Calculated properties

1. dibarium nitride in R$\bar{3}$m: PBEsol DOS within ~0.2 eV of E$_F$ 0.666 states/eV per atom, ⟨v$_F$⟩ 2.808 10⁵ m/s
2. (110) B2 nickel monoaluminide surface in Pm$\bar{3}$m, 6.1 Å film: PBEsol DOS within ~0.2 eV of E$_F$ 0.552 states/eV per atom
3. NbCo$_2$Al in P4/mmm: PBE C$_{13}$ 144.5 GPa, C$_{33}$ 293.1 GPa, C$_{44}$ 115.1 GPa, VRH Poisson's ratio 0.295, longitudinal sound velocity v$_l$ (polycrystalline) 6.413 km/s, aggregate shear-wave velocity V$_S$ 3.455 km/s
4. behierite (BTaO$_4$), (100)-oriented surface, 9.3 Å film: HSE06@PBE E$_{vac}$ − E$_{CBM}$ 3.6 eV
5. NbW2S5Se in Cm, sheet, 1 layer: PBE+D3(BJ) average nearest-neighbor distance ⟨d$_{NN}$⟩ 2.429 angstrom, geometric thickness (center to center of the outermost atoms) 3.322 angstrom, lattice constant a 3.242 angstrom, b-axis lattice constant 16.84 angstrom
6. WMo$_3$S$_8$ in Imm2, V$_\text{Mo}$[0] (site 2 of 2), 24-atom cell, from the pure elements: PBE+D3(BJ) defect formation energy 6.7 eV
7. L10 NiCu, Pt$_\text{Ni}$, 6.25% Pt: r2SCAN+SOC (remark: doubtful: the average over energy may be far from the value at the Fermi level itself, and can even change the other way) DOS within ~0.4 eV of E$_F$ 0.997 states/eV per atom
8. FeNiB2 in P21/m, (010) surface, 9.0 Å film: LDA (remark: doubtful: the k-mesh, or the interpolation on it, may be too coarse) electron work function 5.4 eV
9. HfTa$_2$Nb$_2$C$_5$ in Imm2: PET-OMAD-S (machine-learned potential) formation energy -0.8 eV per atom
10. CsLiBrCl in P4/nmm: revPBE+D3(BJ) formation energy -2.0 eV per atom
11. InScO$_3$ in R3c: PBEsol formation energy -2.6 eV per atom
12. SiO2 in P1, F substituting for O (site 1 of 8), 1 in 16: PBE substitution energy E$_{sub}$ 2.7 eV
13. (11$\bar{2}$0) CuPt-ordered InGaSb$_2$ surface in R3m, 6.6 Å film: LDA electron work function 4.8 eV
14. InAlO$_3$ in Cm: PBEsol mean atomic volume 11 A^3/atom
15. HgZnSeTe in R3m: Stillinger-Weber (force field) K$_0$ 53 GPa
16. InScCdO$_4$ in R3m: PBEsol lattice constant a 3.448 angstrom, lattice constant c 27.78 angstrom
17. CuPt-ordered InGaAs$_2$: HSE03 computed bandgap energy 0.3 eV [experimental value: Ga0.5In0.5As (alloy): band gap = 0.8 eV (polycrystal, 100 K, direct, n = 5e16 to 2.5e18 cm-3, photoconductivity)]
18. Sc$_4$PdPt$_3$Sb$_4$ in P$\bar{4}$3m: r²SCAN CBM effective mass 0.95 m0
19. Ba2HfO4 in I4/mmm, (001) surface, 20.4 Å film: LDA VBM depth below vacuum 3.4 eV
20. (001) rock-salt lutetium bismuthide surface, 6.1 Å film: r²SCAN (remark: doubtful: it includes the strain energy of another functional's geometry) specific surface energy 0.5 J m-2
21. (001) W$_2$Ag surface in Fmmm, 20.8 Å film: r²SCAN specific surface energy 4.1 J m-2
22. Mg2HfSiO6 in R3: PBE0@PBE computed largest energy gap near the Fermi level 7.629 eV, computed energy gap between occupied and unoccupied states 7.629 eV
23. Ta$_3$Pb in Pm$\bar{3}$n, Nb$_\text{Ta}$, 1 in 24: PBEsol (remark: doubtful) DOS within ~0.4 eV of E$_F$ 0.884 states/eV per atom
24. Ti$_2$AlGaO$_6$ in R3: SCAN net magnetization 0.2 μ_B/atom